Computed values

Task: estimate the r²SCAN + Kubo-Greenwood on PBEsol geometries result for randomly placed Mo atoms on Ru sites in Ru [#194] (defect-to-lattice-site ratio 3.1:100, frozen ions, orientationally averaged).
Answer: residual resistivity 3.6 μΩ cm and residual resistivity per defect concentration 1.2 μΩ cm per % of sites

Q: What does r²SCAN+rVV10 give for the etch step (*O)3Si(OSi(CH3)3) + HF(g) + HF(g) → (*O)2SiF(OSi(CH3)3) + *OH + HF(g) (HF breaking the Si-O back bond, with a second HF as the proton's relay) on a-SiO$_2$ with 2.1 OSiMe3/nm² and 2.1 OH/nm² (at the silicon atom originally bound to oxygen at 1.60, 1.60, 1.66 and 1.66 Å, with the 1.66 Å bond being cleaved, 1.45 nm² slab model) (remark: one patch of a glass that a learned potential made; one site of one small amorphous model; the reference surface relaxed to a lower form)?
A: The lower bound on the transition state's imaginary frequency is 436 cm-1.

Task: estimate the r²SCAN+rVV10//rev-vdW-DF2 result for Al(N(CH3)2)3 adsorbed on Al/Cu-terminated θ-CuAl2(101) (remark: the same calculation in rev-vdW-DF2 missed its lab check on binding energies).
Answer: harmonic free energy of adsorption at 10 Pa (200 °C) -1.21 eV, harmonic free energy of adsorption at 10 Pa (300 °C) -0.91 eV and harmonic free energy of adsorption at 10 Pa (400 °C) -0.61 eV

Task: estimate the r²SCAN on HSE06 geometries result for S on As's site next to a vacancy of Ga in zinc-blende GaAs [F-43m] (charge -1, spin 1/2, about Cs symmetry, nucleus: S with 3 Ga at 2.37 Å, part of the defect, 3.93 Å from the atom with the most spin).
Answer: quadrupole coupling eQVzz/h of ³³S 19.3 MHz and net spin on the atom (in its Voronoi cell) 0.004 electrons